Simulation summary

Calculations on Ca1 In4 Mg1 S8 (space group R3m) with r2SCAN yield an ω_max of 402 cm⁻¹, a maximum longitudinal phonon frequency at the Gamma point of 378 cm⁻¹, an average phonon frequency of 195 cm⁻¹, an equivalent Debye temperature for the first phonon frequency moment of 373 K, a widest gap in the phonon density of states of 12 cm⁻¹ and a zero-point energy (ZPE) of 36.2 meV atom⁻¹.
With r²SCAN+U, we obtain for F4 Ni1 Zn1 (space group P-1) an ω_max of 609 cm⁻¹, a maximum longitudinal phonon frequency at the Gamma point of 609 cm⁻¹, an average phonon frequency of 268 cm⁻¹, an equivalent Debye temperature for the first phonon frequency moment of 514 K, a widest gap in the phonon density of states of 44 cm⁻¹ and a zero-point energy (ZPE) of 49.9 meV atom⁻¹.
Calculations on Co5 Sb5 V4 (space group I-4) with r2SCAN yield an ω_max of 346 cm⁻¹, a maximum longitudinal phonon frequency at the Gamma point of 346 cm⁻¹, an average phonon frequency of 212 cm⁻¹, an equivalent Debye temperature for the first phonon frequency moment of 407 K, a widest gap in the phonon density of states of 15 cm⁻¹ and a zero-point energy (ZPE) of 39.4 meV atom⁻¹.
With r²SCAN+U, we obtain for K2Zn4Mn2Si4O15 (space group Imm2) an ω_max of 1095 cm⁻¹, a maximum longitudinal phonon frequency at the Gamma point of 1091 cm⁻¹, an average phonon frequency of 406 cm⁻¹, an equivalent Debye temperature for the first phonon frequency moment of 779 K, a widest gap in the phonon density of states of 145 cm⁻¹ and a zero-point energy (ZPE) of 75.5 meV atom⁻¹.
Calculations on LiCaSb (space group Pnma) with r2SCAN yield an ω_max of 372 cm⁻¹, an average phonon frequency of 188 cm⁻¹, an equivalent Debye temperature for the first phonon frequency moment of 361 K, a widest gap in the phonon density of states of 56 cm⁻¹, a zero-point energy (ZPE) of 35.0 meV atom⁻¹ and a specific heat capacity at constant volume cV (T = 298 K) of 0.408 J g⁻¹ K⁻¹.
With r2SCAN, we obtain for Al1 Mn1 S4 Sc1 (space group Imma) an ω_max of 463 cm⁻¹, a maximum longitudinal phonon frequency at the Gamma point of 459 cm⁻¹, an average phonon frequency of 231 cm⁻¹, an equivalent Debye temperature for the first phonon frequency moment of 443 K, a widest gap in the phonon density of states of 30 cm⁻¹ and a zero-point energy (ZPE) of 42.9 meV atom⁻¹.
With r2SCAN, we obtain for Ba1 O8 P2 Rh1 (space group C2/m) (remark: may be too low, without LO-TO splitting) an ω_max of 1151 cm⁻¹.
With r2SCAN, we obtain for BaSc(BO3)2 (space group R-3) (remark: has imaginary modes; may be too low, without LO-TO splitting) an ω_max of 1271 cm⁻¹.
With r2SCAN, we obtain for Cd1 Er1 (space group Pm-3m) an ω_max of 131 cm⁻¹, an average phonon frequency of 84 cm⁻¹, an equivalent Debye temperature for the first phonon frequency moment of 162 K, a widest gap in the phonon density of states of 0 cm⁻¹, a zero-point energy (ZPE) of 15.7 meV atom⁻¹ and a specific heat capacity at constant volume cV (T = 298 K) of 0.176 J g⁻¹ K⁻¹.
With r2SCAN, we obtain for Heusler Co2MnSb (space group Fm-3m) an ω_max of 270 cm⁻¹, an average phonon frequency of 193 cm⁻¹, an equivalent Debye temperature for the first phonon frequency moment of 369 K, a widest gap in the phonon density of states of 0 cm⁻¹, a zero-point energy (ZPE) of 35.8 meV atom⁻¹ and a specific heat capacity at constant volume cV (T = 298 K) of 0.314 J g⁻¹ K⁻¹.
With r2SCAN, we obtain for Bi1 O3 Y1 (space group C2/c) an ω_max of 622 cm⁻¹, an average phonon frequency of 284 cm⁻¹, an equivalent Debye temperature for the first phonon frequency moment of 544 K, a widest gap in the phonon density of states of 16 cm⁻¹, a zero-point energy (ZPE) of 52.8 meV atom⁻¹ and a specific heat capacity at constant volume cV (T = 298 K) of 0.299 J g⁻¹ K⁻¹.
With r2SCAN, we obtain for Cr4 Cu1 Ge1 S8 (space group F-43m) an ω_max of 380 cm⁻¹, an average phonon frequency of 240 cm⁻¹, an equivalent Debye temperature for the first phonon frequency moment of 460 K, a widest gap in the phonon density of states of 0 cm⁻¹, a zero-point energy (ZPE) of 44.6 meV atom⁻¹ and a specific heat capacity at constant volume cV (T = 298 K) of 0.515 J g⁻¹ K⁻¹.
With r²SCAN+rVV10, we obtain for orthorhombic bismuth selenide an ω_max of 193 cm⁻¹, an average phonon frequency of 105 cm⁻¹, an equivalent Debye temperature for the first phonon frequency moment of 201 K, a widest gap in the phonon density of states of 0 cm⁻¹, a zero-point energy (ZPE) of 19.4 meV atom⁻¹ and a specific heat capacity at constant volume cV (T = 298 K) of 0.186 J g⁻¹ K⁻¹. Experimentally, Bi2Se3 (R-3m) has a Debye temperature of 180 K.
With r2SCAN, we obtain for Al1 Co1 La3 S7 (space group P63) an ω_max of 490 cm⁻¹, a maximum longitudinal phonon frequency at the Gamma point of 487 cm⁻¹, an average phonon frequency of 197 cm⁻¹, an equivalent Debye temperature for the first phonon frequency moment of 379 K, a widest gap in the phonon density of states of 67 cm⁻¹ and a zero-point energy (ZPE) of 36.7 meV atom⁻¹.
With r²SCAN+rVV10, we obtain for Cr3 In1 Te8 V1 (space group R3m) (remark: has imaginary modes; may be too low, without LO-TO splitting) an ω_max of 236 cm⁻¹.
With r2SCAN, we obtain for Sr2Zn2Sb2O (space group P63/mmc) an ω_max of 560 cm⁻¹, an average phonon frequency of 152 cm⁻¹, an equivalent Debye temperature for the first phonon frequency moment of 291 K, a widest gap in the phonon density of states of 170 cm⁻¹, a zero-point energy (ZPE) of 28.2 meV atom⁻¹ and a specific heat capacity at constant volume cV (T = 298 K) of 0.292 J g⁻¹ K⁻¹.